Computed values

amorphous SiO2 with 4.1 OH/nm², reaction O-H* + MoO2Cl2 → O-MoO2Cl* + HCl at a full inhibitor layer of 1,3-dimethylimidazol-2-ylidene (bound by IMe + H* → C5H9N2*; 0.7 per nm²), supercell area 1.45 nm², p_gas = 10 Pa by transition-state theory on optB88-vdW//r2SCAN+rVV10 (remark: not checked against measurements; one patch of a glass that a learned potential made; the slab has a lower form; with estimated vibrations) -> Arrhenius activation energy for reaction from the adsorbed state (400 °C) 1.15 eV, lg(k/s⁻¹) for the reaction starting from the adsorbed state, 400 °C 4.6, log10 kr (reverse reaction, kr in s⁻¹) at 400 °C 11.7, log10 of the reactive sticking coefficient at 400 °C -2.4